r²SCAN+rVV10 predicts that a single Co adatom on Zn-substituted Ta(110) (Zn in 1/4 of the top layer) (remark: functionals disagree on its spin; the added element's arrangement is assumed) has a minimum adatom–Ta distance at the TS of the lowest-barrier hop of 2.40 Å, a transition-state height above the clean surface's topmost atom, for the lowest-barrier hop of 1.83 Å, a Bader charge at the saddle point of the lowest-barrier hop of -0.41 e and a magnitude of the adatom's Hirshfeld spin moment at the transition state of the lowest-barrier hop of 1.83 Bohr magnetons.